{"compound": "AlWO4(20-1)", "space_group": "C2/m, #12", "system": "sites: 1", "method": "RPA, on RPBE's structures", "adsorption energy of CO in the random phase approximation [eV]": -0.57}